- monolayer WSi2N4 on Au(110): r²SCAN+rVV10 with HSE06 band edges (remark: this method failed a lab check: a barrier's change between two contacts, against spectra) Schottky barrier to the conduction band 1.30 eV, Schottky barrier to the valence band 1.39 eV
- film of amorphous Sc0.7B0.3O1.5 on 4H-SiC: r²SCAN with hybrid band edges (remark: a learned potential made the glass; this method failed a lab check: barrier for electrons) conduction band offset of Sc0.7B0.3O1.5 with respect to 4H-SiC 1.11 eV
- orthorhombic CaSO4(010) with a tetragonal MoSi2(001) overlayer, fit 4: r²SCAN+rVV10 with HSE06 band edges (remark: this method failed a lab check: a barrier's change between two metals on one substrate) Schottky barrier to the conduction band 3.36 eV, Schottky barrier to the valence band 4.86 eV
- P63/mmc Re(10-10) on C2/m Al2O3(100): r²SCAN+rVV10 with HSE06 band edges (remark: this method failed a lab check: a barrier's change between two metals on one substrate) Schottky barrier to the conduction band 2.19 eV, Schottky barrier to the valence band 4.44 eV
- tetragonal AlInP2(100) [zincblende (110)] with an orthorhombic Cu3Ge(100) overlayer: r²SCAN+rVV10 with HSE06 band edges (remark: this method failed a lab check: a barrier's change between two metals on one substrate) Schottky barrier to the conduction band 0.893 eV, Schottky barrier to the valence band 1.29 eV
- Pmmn Cu3Sn(001) on P-1 HfZrO4(101) [baddeleyite (-101)]: r²SCAN+rVV10 with HSE06 band edges (remark: this method failed a lab check: a barrier's change between two metals on one substrate) Schottky barrier to the conduction band 1.93 eV, Schottky barrier to the valence band 3.44 eV
- I4/mmm Pt2Si(112) on R-3m Ba3P2O8(01-15): r²SCAN+rVV10 with HSE06 band edges (remark: this method failed a lab check: a barrier's change between two metals on one substrate) Schottky barrier to the conduction band 3.48 eV, Schottky barrier to the valence band 3.58 eV
- cubic BeS(110) with a hexagonal YCu5(0001) overlayer: r²SCAN+rVV10 with HSE06 band edges (remark: this method failed a lab check: a barrier's change between two metals on one substrate) Schottky barrier to the conduction band 1.39 eV, Schottky barrier to the valence band 2.69 eV
- rhombohedral Ca2PI(10-14) with a face-centered cubic Pd(100) overlayer: r²SCAN+rVV10 with HSE06 band edges (remark: this method failed a lab check: a barrier's change between two metals on one substrate) Schottky barrier to the conduction band 0.819 eV, Schottky barrier to the valence band 1.51 eV
- P63/mmc Ti3Al(10-10) on P63mc MgTe(10-10): r²SCAN+rVV10 with HSE06 band edges (remark: this method failed a lab check: a barrier's change between two metals on one substrate) Schottky barrier to the conduction band 1.41 eV, Schottky barrier to the valence band 1.70 eV
- film of amorphous Be2Ga2O5 on GaN: r²SCAN with hybrid band edges (remark: a learned potential made the glass; this method failed a lab check: barrier for electrons) conduction band offset of Be2Ga2O5 with respect to GaN 1.45 eV
- cubic CdTe(110) with an AlB2-type ThNi2(10-10) overlayer: r²SCAN+rVV10 with HSE06 band edges (remark: this method failed a lab check: a barrier's change between two metals on one substrate) Schottky barrier to the conduction band 0.0663 eV, Schottky barrier to the valence band 1.22 eV
- tetragonal BaCu2O2(112) with an orthorhombic IrSi(101) overlayer: r²SCAN+rVV10 with HSE06 band edges (remark: this method failed a lab check: a barrier's change between two metals on one substrate) Schottky barrier to the conduction band 0.961 eV, Schottky barrier to the valence band 1.62 eV
- orthorhombic TiP2S6(110) with an orthorhombic Ti9Se2(010) overlayer: r²SCAN+rVV10 with HSE06 band edges (remark: this method failed a lab check: a barrier's change between two metals on one substrate) Schottky barrier to the conduction band 0.671 eV, Schottky barrier to the valence band 1.65 eV
- post-perovskite CaPtO3(010) with a 3C-Ag(110) overlayer, fit 3: r²SCAN+rVV10 with HSE06 band edges (remark: this method failed a lab check: a barrier's change between two metals on one substrate) Schottky barrier to the conduction band 1.41 eV, Schottky barrier to the valence band 1.69 eV
- orthorhombic CaSnO3(010) with a body-centered cubic Nb(110) overlayer, fit 4: r²SCAN+rVV10 with HSE06 band edges (remark: this method failed a lab check: a barrier's change between two metals on one substrate) Schottky barrier to the conduction band 0.490 eV, Schottky barrier to the valence band 3.72 eV
- wurtzite-kesterite Ag2ZnSiS4(010) with a 3C-Ag(111) overlayer: r²SCAN+rVV10 with HSE06 band edges (remark: this method failed a lab check: a barrier's change between two metals on one substrate) Schottky barrier to the conduction band 1.33 eV, Schottky barrier to the valence band 1.65 eV
- Sn(100) on Y2SiO5(001) (X2 oxyorthosilicate structure): r²SCAN+rVV10 with HSE06 band edges Schottky barrier to the conduction band 3.26 eV
- trigonal Ge2As2Te5(0001) with a hexagonal HfB2(0001) overlayer: r²SCAN+rVV10 with HSE06 band edges (remark: this method failed a lab check: a barrier's change between two metals on one substrate) Schottky barrier to the conduction band -0.102 eV, Schottky barrier to the valence band 0.554 eV
- graphite/monolayer SnSe2 contact: r²SCAN+rVV10 with HSE06 band edges (remark: this method failed a lab check: a barrier's change between two contacts, against spectra) Schottky barrier to the conduction band 0.208 eV, Schottky barrier to the valence band 1.23 eV
- Pnma Ru2Si(010) on Fd-3m Gd2Sn2O7(110): r²SCAN+rVV10 with HSE06 band edges (remark: this method failed a lab check: a barrier's change between two metals on one substrate; 4f levels left out) Schottky barrier to the conduction band 1.33 eV, Schottky barrier to the valence band 3.23 eV
- V on CdS(10-10): r²SCAN with HSE06 band edges (remark: this method failed a lab check: a barrier's change between two contacts on one III–V crystal; this method failed a lab check: a barrier's change between two nitrides or other such compounds on Si or Ge) Schottky barrier to the conduction band 0.00521 eV, Schottky barrier to the valence band 2.16 eV
- Pm-3m ZrRh3(100) on Fm-3m BaO(100): r²SCAN+rVV10 with HSE06 band edges (remark: this method failed a lab check: a barrier's change between two metals on one substrate) Schottky barrier to the conduction band 0.234 eV, Schottky barrier to the valence band 2.99 eV
- cubic BaF2(110) with a hexagonal Sm(0001) overlayer, fit 3: r²SCAN+rVV10 with HSE06 band edges (remark: this method failed a lab check: a barrier's change between two metals on one substrate; 4f levels left out) Schottky barrier to the conduction band 1.89 eV, Schottky barrier to the valence band 6.95 eV